Calculated properties

[r2SCAN on HSE06 geometries] monoclinic zirconium oxide, S-for-O substitution (S(O)), charge state -1, total spin 1/2, O site with CN = 3 (avg. O–Zr 2.09 Å), point group ≈ C1: net spin on all the O atoms = 0.28 electrons, net spin on all the S atoms = 0.01 electrons, net spin on all the Zr atoms = 0.71 electrons